HSE06 run on c-Si, Re_Si defect, charge: 0 e, spin state: S = 1/2, approximate point group: -42m (D_2d) (remark: a mean over unlike nuclei or directions) finished: total net spin on rhenium atoms = 0.86 electrons, total net spin on silicon atoms = 0.14 electrons